Simulation summary

PBEsol predicts that Be₃Ni₄Si₃ in Pm has a volume of 10.8 Å³/atom. r²SCAN gives W₄Rb₂O₁₃ in Cmm2 an electronic dielectric constant of 4.50, a lowest zone-centre optical mode frequency of 22 cm⁻¹, a wavenumber of the highest vibrational mode at the Brillouin zone center with TO–LO splitting of 988 cm⁻¹ and an average frequency ω_avg of the polar lattice vibrations of 26 cm⁻¹. Experimentally, PbCO3 (Pnma) has a band gap of 4.4 eV. HSE06, changed by as much as spin-orbit coupling changes PBE's gives lead carbonate in R3m (gap: HSE06, wavelength: 589, thickness: 500) a theoretical band gap with SOC of 4.58 eV. PBEsol, quasi-harmonic to first order gives LaPdSb in P63mc an orientationally averaged linear TEC α at T = 300 K (GGA-PBEsol) of 10.3 10⁻⁶/K, a mean linear CTE (300–1000 K, PBEsol) of 10.7 10⁻⁶/K, an average Grüneisen parameter at 300 K (PBEsol) of 1.45 and a (∂P/∂T)_V at 300 K from PBEsol of 2.41 MPa/K. r²SCANh predicts that HgBaO₂ in R3̄m has a theoretical smallest direct band-gap energy Eg,dir of 3.82 eV and a crystallographic density Dx of 6.47 g/cc. r²SCAN+rVV10 gives Bi2SnSe4 in R3m a crystallographic density Dx of 7.03 g/cc, an energy above the convex hull of competing phases of 29 meV per atom, an E_coh of 3.19 eV/atom and an electronic DOS g(EF) of 0.01 per eV per atom. G0W0 with spin-orbit coupling predicts that RbInTe2 in I4/mcm has a theoretical band gap Eg of 2.10 eV. r²SCAN+rVV10 predicts that KSnCl3 in R3c has an ε(0) of 9.8. r²SCAN gives AlYSeO₆ in P312 a volume of 11.1 Å³/atom. HSE06 predicts that AlGe2Se in P-3m1 has a theoretical band gap Eg of 0.95 eV. r²SCAN predicts that CuZnSeBr in P3m1 (element: Cu) has a mean screening shift of the Cu 2p3/2 core level of 1.88 eV. r²SCAN gives Pt₄Mn₂P in I4/mmm a maximum magnetic moment on an individual atom of 4.03 μB, a saturation magnetisation μ_0M_s of 0.00 T, an absolute value of the spin polarization at EF of 0.0 % and a min(E_non-FM) − EFM of -120 meV per magnetic atom. r²SCAN predicts that LuAuAl in Pnma has a crystallographic density Dx of 11.20 g/cc, an energy above the convex hull of competing phases of -76 meV per atom, an E_coh of 4.62 eV/atom and an electronic DOS g(EF) of 0.46 per eV per atom. r²SCAN+rVV10 gives Zr₃Cs₂O₇ in P1̄ a theoretical band gap Eg of 4.60 eV. r²SCAN gives SrPtSi3 in I4mm a crystallographic density Dx of 6.59 g/cc, an energy above the convex hull of competing phases of -22 meV per atom, an E_coh of 4.99 eV/atom and an electronic DOS g(EF) of 0.30 per eV per atom. r²SCAN gives AgCaAs in Pnma an enthalpy of formation of -0.89 eV/atom. PBEsol gives MoPt2-type Pt₂W a crystallographic density Dx of 21.23 g/cc and an electronic DOS g(EF) of 0.56 per eV per atom. r²SCAN+rVV10 gives Sn2I3Br in R-3m a volume of 39.5 Å³/atom. HSE06 predicts that PdMoO4 in P42/m has a total magnetic moment per atom of 0.00 μ_B/atom. HSE06 gives Rb₂TeI₂Cl₄ in C2/m a theoretical band gap Eg of 2.45 eV. r²SCAN predicts that Zr₆CO₂ in P3̄1m has a total magnetic moment per atom of 0.00 μ_B/atom. r²SCAN predicts that V7Pt in Im-3m has a crystallographic density Dx of 8.59 g/cc, an E_coh of 5.04 eV/atom and an electronic DOS g(EF) of 0.78 per eV per atom. r²SCAN gives IrLi₂N in P3̄m1 an enthalpy of formation of -0.34 eV/atom. PET-OMat, anharmonic (SCPH) (on a structure that the potential relaxed and DFT didn't) predicts that HgNiF6 in R-3m (temperature: 300) has a static frequency of the softest supercell mode at 300 K from SCPH with an MLIP of -32 cm⁻¹, a static-limit frequency of the lowest-lying mode that doubles the unit cell, from SCPH at 300 K with a machine-learned force field of -16 cm⁻¹ and an anharmonicity metric σA (MLFF-based SCPH, T = 300 K) of 1.4.